Simulation summary

* a-As₂₂Ga₂₈Sb₅Se₄₅: r2SCAN with HSE06's shift (remark: a learned potential made the glass; this method failed a lab check: Tauc gap, between like materials) calculated E_Tauc 1.35 eV